Simulation summary

| Compound | Space group | Case | Theory | Remark | Surface formation energy [J/m²] | experimental value |
|---|---|---|---|---|---|---|
| Cd3SSeTe | Imm2 | (010) slab, t_film = 8.9 Å | Stillinger-Weber (force field) | - | 0.72 | - |
| AgCuNiSn | Pmn2_1 | (100) slab, t_film = 6.7 Å | DFT (LDA) | doubtful: it includes the strain energy of another functional's geometry | 1.35 | - |
| ScInAlN3 | Imm2 | (010) slab, t_film = 8.9 Å | MACE-MPA-0 (machine-learned potential) | - | 0.85 | - |
| HgTe | F-43m | (110) surface, 6.9 Å film | PET-OMat-S+D3(BJ) (machine-learned potential) | - | 0.29 | - |
| CoNiAl2 | Pmma | (100) slab, t_film = 8.1 Å | DFT-r2SCAN | doubtful: it includes the strain energy of another functional's geometry | 1.96 | - |
| Al2O3 | R3m | (11-20) surface, 9.1 Å film | rigid-ion Morse (force field) | - | 2.47 | Al2O3 (phase not stated): mean surface energy 0.905 J/m² (face) |
| MnSe | P6_3/mmc | (10-10) slab, t_film = 13.1 Å | MACE-MPA-0 (machine-learned potential) | not the ground state | 0.41 | - |
| Al6As3SbP2 | Cm | (010) slab, t_film = 18.1 Å | DFT-PBE | doubtful: it includes the strain energy of another functional's geometry | 0.86 | - |
| L12 AuAg3 | - | (111) slab, t_film = 9.6 Å | EAM (force field) | - | 0.94 | - |
| marcasite RuP2 | - | (100) slab, t_film = 12.8 Å | DFT-PBEsol | - | 2.76 | - |
| In2PAs | R3m | (11-20) surface, 8.6 Å film | PW91 | doubtful: it includes the strain energy of another functional's geometry | 0.50 | - |
| HgSO4 | Pmn2_1 | (100) slab, t_film = 9.8 Å | SevenNet-l3i5 (machine-learned potential) | - | 0.21 | - |